DFT results

Within r²SCAN+rVV10, the reaction Si-N + HBr → Si-Br + H-N of one molecule with one Si-N bond in a-Hf2Si2O5N2 (lowest value found among bonds of this type) (remark: this method missed its lab check on reaction energies; a learned potential made the glass; the search is unsure in glasses with a metal) is found to have a reaction energy (from the free gas and the empty glass, negative if favourable) of -0.54 eV.